Computed values

Within rev-vdW-DF2, an ordered monolayer of the phosphonic acid C2H7O3P (R-PO(OH)2 → RPO3H* + H*, R = ethyl, H* on a surface anion) on clean Cu₂O(111) surface (surface density 4.84 molecules per nm², 3 in each cell) (remark: this kind of calculation missed its lab check; a non-stoichiometric surface may be more stable; not every molecule is bonded to the surface; protons moved, so the layer isn't quite the equation's product; includes a rearrangement of the surface) is found to have a molecular layer thickness, taken as the vertical distance from the uncoated surface's top atom to the layer's top atom, H not counted of 5.1 angstrom.

Within rev-vdW-DF2, an ordered monolayer of the alcohol C12H26O (R-OH → RO* + ½ H2, R = dodecyl) on bare Cu(111) (4.55 molecules per nm², 1 per cell) (remark: this kind of calculation missed its lab check) is found to have a molecular layer thickness, taken as the vertical distance from the uncoated surface's top atom to the layer's top atom, H not counted of 13.6 angstrom.

Within rev-vdW-DF2, an ordered monolayer of the amine C12H27N (R-NH2 → RNH2*, R = dodecyl) on clean TiN(100) surface (surface density 3.74 molecules per nm², 1 in each cell) (remark: this kind of calculation missed its lab check) is found to have a molecular layer thickness, taken as the vertical distance from the uncoated surface's top atom to the layer's top atom, H not counted of 11.2 angstrom.

Within rev-vdW-DF2, an ordered monolayer of the phosphonic acid C8H19O3P (R-PO(OH)2 → RPO3H* + ½ H2, R = octyl) on adsorbate-free Mo(110) surface (surface density 4.09 molecules per nm², 2 in each cell) (remark: this kind of calculation missed its lab check) is found to have a molecular layer thickness, taken as the vertical distance from the uncoated surface's top atom to the layer's top atom, H not counted of 10.7 angstrom.

Within rev-vdW-DF2, an ordered monolayer of the aminosilane C12H29NSi (O-H* + R-SiMe2(NMe2) → O-SiMe2R* + HNMe2, R = octyl) on (0001) face of α-quartz (SiO₂) carrying 9.7 geminal silanol groups per square nanometre (surface density 2.44 molecules per nm², 2 in each cell) (remark: this kind of calculation missed its lab check) is found to have a molecular layer thickness, taken as the vertical distance from the uncoated surface's top atom to the layer's top atom, H not counted of 7.3 angstrom.

An ordered monolayer of the phosphonic acid C12H11O3P (R-PO(OH)2 → RPO3H* + H*, R = biphenyl-4-yl, H* on a surface anion) on bare monoclinic WO3(001) (1.84 molecules per nm², 1 per cell) was studied in rev-vdW-DF2 (remark: this kind of calculation missed its lab check; protons moved, so the layer isn't quite the equation's product), where its molecular layer thickness, taken as the vertical distance from the uncoated surface's top atom to the layer's top atom, H not counted equals 4.8 angstrom.

An ordered monolayer of the phosphonic acid C12H11O3P (R-PO(OH)2 → RPO3H* + H*, R = biphenyl-4-yl, H* on a surface anion) on clean anatase TiO₂(101) surface (surface density 5.17 molecules per nm², 2 in each cell) was studied in rev-vdW-DF2 (remark: this kind of calculation missed its lab check; not every molecule is bonded to the surface; protons moved, so the layer isn't quite the equation's product), where its molecular layer thickness, taken as the vertical distance from the uncoated surface's top atom to the layer's top atom, H not counted equals 11.5 angstrom.

An ordered monolayer of the thiol C10H5F17S (R-SH → RS* + H*, R = 1H,1H,2H,2H-perfluorodecyl, H* on a surface anion) on bare wurtzite ZnO(10-10) (surface density 1.99 molecules per nm², 1 in each cell) was studied in rev-vdW-DF2 (remark: this kind of calculation missed its lab check), where its molecular layer thickness, taken as the vertical distance from the uncoated surface's top atom to the layer's top atom, H not counted equals 9.3 angstrom.

An ordered monolayer of the thiol C12H26S (R-SH → RS* + H*, R = dodecyl, H* on a surface anion) on clean GaN(101̄0) surface (surface density 3.04 molecules per nm², 1 in each cell) was studied in rev-vdW-DF2 (remark: this kind of calculation missed its lab check), where its molecular layer thickness, taken as the vertical distance from the uncoated surface's top atom to the layer's top atom, H not counted equals 10.0 angstrom.

Within rev-vdW-DF2, an ordered monolayer of the thiol C8H18S (R-SH → RS* + ½ H2, R = octyl) on bare W(110) (4.04 molecules per nm², 2 per cell) (remark: this kind of calculation missed its lab check) is found to have a molecular layer thickness, taken as the vertical distance from the uncoated surface's top atom to the layer's top atom, H not counted of 9.5 angstrom.

An ordered monolayer of the carboxylic acid C7H6O2 (R-COOH → RCOO* + H*, R = phenyl, H* on a surface anion) on bare monoclinic ZrO2(-111) (2.25 molecules per nm², 1 per cell) was studied in rev-vdW-DF2 (remark: this kind of calculation missed its lab check), where its molecular layer thickness, taken as the vertical distance from the uncoated surface's top atom to the layer's top atom, H not counted equals 3.5 angstrom.

An ordered monolayer of the carboxylic acid C9H18O2 (R-COOH → RCOO* + H*, R = octyl, H* on a surface anion) on clean α-Al₂O₃(0001) surface (surface density 3.41 molecules per nm², 2 in each cell) was studied in rev-vdW-DF2 (remark: this kind of calculation missed its lab check), where its molecular layer thickness, taken as the vertical distance from the uncoated surface's top atom to the layer's top atom, H not counted equals 9.0 angstrom.

An ordered monolayer of the thiol C8H18S (R-SH → RS* + H*, R = octyl, H* on a surface anion) on bare AlN(10-10) (2.59 molecules per nm², 2 per cell) was studied in rev-vdW-DF2 (remark: this kind of calculation missed its lab check), where its molecular layer thickness, taken as the vertical distance from the uncoated surface's top atom to the layer's top atom, H not counted equals 6.9 angstrom.

An ordered monolayer of the carboxylic acid C9H18O2 (R-COOH → RCOO* + ½ H2, R = octyl) on adsorbate-free Ag(111) surface (surface density 3.97 molecules per nm², 2 in each cell) was studied in rev-vdW-DF2 (remark: this kind of calculation missed its lab check), where its molecular layer thickness, taken as the vertical distance from the uncoated surface's top atom to the layer's top atom, H not counted equals 9.8 angstrom.

An ordered monolayer of the thiol C12H26S (R-SH → RS* + H*, R = dodecyl, H* on a surface anion) on bare rutile SnO2(110) (surface density 4.66 molecules per nm², 2 in each cell) was studied in rev-vdW-DF2 (remark: this kind of calculation missed its lab check; sensitive to the slab's thickness; the slab's gap closes, so charge may pass between its sides), where its molecular layer thickness, taken as the vertical distance from the uncoated surface's top atom to the layer's top atom, H not counted equals 13.6 angstrom.

An ordered monolayer of the thiol C8H18S (R-SH → RS* + ½ H2, R = octyl) on adsorbate-free Au(111) surface (surface density 5.49 molecules per nm², 2 in each cell) was studied in rev-vdW-DF2 (remark: this kind of calculation missed its lab check; without the metal adatoms that real thiolates bind; without the herringbone reconstruction), where its molecular layer thickness, taken as the vertical distance from the uncoated surface's top atom to the layer's top atom, H not counted equals 11.3 angstrom.

Within rev-vdW-DF2, an ordered monolayer of the carboxylic acid C3H6O2 (R-COOH → RCOO* + ½ H2, R = ethyl) on adsorbate-free Ru(0001) surface (surface density 5.29 molecules per nm², 1 in each cell) (remark: this kind of calculation missed its lab check) is found to have a molecular layer thickness, taken as the vertical distance from the uncoated surface's top atom to the layer's top atom, H not counted of 4.3 angstrom.

Within rev-vdW-DF2, an ordered monolayer of the phosphonic acid C11H25O3P (R-PO(OH)2 → RPO3H* + H*, R = undecyl, H* on a surface anion) on pristine (001) facet of monoclinic-phase HfO₂ (surface density 2.53 molecules per nm², 2 in each cell) (remark: this kind of calculation missed its lab check; protons moved, so the layer isn't quite the equation's product; includes a rearrangement of the surface) is found to have a molecular layer thickness, taken as the vertical distance from the uncoated surface's top atom to the layer's top atom, H not counted of 8.4 angstrom.

An ordered monolayer of the aminosilane C16H21NSi (O-H* + R-SiMe2(NMe2) → O-SiMe2R* + HNMe2, R = biphenyl-4-yl) on β-Si₃N₄(0001) surface with 6.0 OH/nm² and 6.0 NH/nm² (surface density 2 molecules per nm², 1 in each cell) was studied in rev-vdW-DF2 (remark: this kind of calculation missed its lab check), where its molecular layer thickness, taken as the vertical distance from the uncoated surface's top atom to the layer's top atom, H not counted equals 6.6 angstrom.

An ordered monolayer of the phosphonic acid C12H27O3P (R-PO(OH)2 → RPO3H* + ½ H2, R = dodecyl) on adsorbate-free Ir(111) surface (surface density 5.24 molecules per nm², 1 in each cell) was studied in rev-vdW-DF2 (remark: this kind of calculation missed its lab check), where its molecular layer thickness, taken as the vertical distance from the uncoated surface's top atom to the layer's top atom, H not counted equals 18.3 angstrom.

Within rev-vdW-DF2, an ordered monolayer of the thiol C6H6S (R-SH → RS* + ½ H2, R = phenyl) on adsorbate-free Pt(111) surface (surface density 3.75 molecules per nm², 1 in each cell) (remark: this kind of calculation missed its lab check) is found to have a molecular layer thickness, taken as the vertical distance from the uncoated surface's top atom to the layer's top atom, H not counted of 5.2 angstrom.

An ordered monolayer of the alkene C4H8 (Si-H* + R-CH=CH2 → Si-CH2CH2R*, R = ethyl) on (111)-oriented silicon passivated with one hydrogen atom on each topmost atom (surface density 5.21 molecules per nm², 2 in each cell) was studied in rev-vdW-DF2 (remark: this kind of calculation missed its lab check), where its molecular layer thickness, taken as the vertical distance from the uncoated surface's top atom to the layer's top atom, H not counted equals 5.4 angstrom.

An ordered monolayer of the phosphonic acid C4H11O3P (R-PO(OH)2 → RPO3* + H2, R = butyl) on adsorbate-free Co(0001) surface (surface density 4.76 molecules per nm², 1 in each cell) was studied in rev-vdW-DF2 (remark: this kind of calculation missed its lab check), where its molecular layer thickness, taken as the vertical distance from the uncoated surface's top atom to the layer's top atom, H not counted equals 6.9 angstrom.